Computed values

solid Al(C9H11F6N2O)(Me)2 (C9H11F6N2O has SMILES CN(C)CCN=C(C=C([O-])C(F)(F)F)C(F)(F)F), hypothetical molecular crystal built by substitution in the In analogue's structure, P21/c, 4 f.u. in the primitive cell, crystallographic disorder replaced by an ordered arrangement / r2SCAN-D4//rev-vdW-DF2 (remark: the same calculation in rev-vdW-DF2 missed its lab check on differences between like compounds) / static sublimation energy (no vibrations): 101.4 kJ/mol / sublimation enthalpy at 298 K: 95.3 kJ/mol / D4 dispersion part of the static sublimation energy: 57.7 kJ/mol